## orthorhombic ordered Ba0.5Sr0.5PbO2 (space group Cmmm, orthorhombic)
LDA (VWN) results
remark: doubtful
directionally averaged hole effective mass (harmonic mean): 0.141 m₀

## MgZn2S2Te (space group Imm2)
BEEF-vdW results
directionally averaged hole effective mass (harmonic mean): 0.628 m₀

## monoclinic Rb2Ag2ThO4 (space group C2/m, monoclinic)
r2SCAN results
directionally averaged hole effective mass (harmonic mean): 1.842 m₀
highest Γ-point phonon frequency of the simulation cell: 623.6 cm⁻¹

## tetragonal ordered Sr0.5Ca0.5MoO4 (space group I-4, tetragonal)
r2SCAN+D3(BJ)-ATM results
remark: doubtful
directionally averaged hole effective mass (harmonic mean): 2.317 m₀

## rhombohedral Pb3CdS2Se2 (space group R3m, rhombohedral)
r2SCAN results
directionally averaged hole effective mass (harmonic mean): 0.299 m₀

## tetragonal SrCaTiPtO6 (space group I-4, tetragonal)
PBEsol results
remark: doubtful: two programs disagree under PBEsol
directionally averaged hole effective mass (harmonic mean): 1.903 m₀

## tetragonal ScAg2GaS4 (space group I-4, tetragonal)
LDA results
remark: doubtful
directionally averaged hole effective mass (harmonic mean): 1.997 m₀

## BiTeS2 (space group C2)
r2SCAN+D3(BJ) results
directionally averaged hole effective mass (harmonic mean): 0.584 m₀
Voigt–Reuss–Hill shear modulus: 8.39 GPa
modulus of elasticity (Hill average): 22.08 GPa
ν_H: 0.315

## rhombohedral FrKCl2 (space group R-3m, rhombohedral)
PBEsol results
remark: doubtful
directionally averaged hole effective mass (harmonic mean): 1.475 m₀

## CsInS2 (space group I4/mcm)
AM05 results
directionally averaged hole effective mass (harmonic mean): 0.786 m₀

## rhombohedral MgGeS3 (space group R-3, rhombohedral)
r2SCAN results
directionally averaged hole effective mass (harmonic mean): 0.693 m₀

## rhombohedral CdYAsSe (space group R3m, rhombohedral)
vdW-DF-cx results
directionally averaged hole effective mass (harmonic mean): 1.416 m₀
Voigt–Reuss–Hill shear modulus: 6.78 GPa
modulus of elasticity (Hill average): 19.41 GPa
single-crystal elastic constant C11: 57.19 GPa
single-crystal elastic constant C12: 39.76 GPa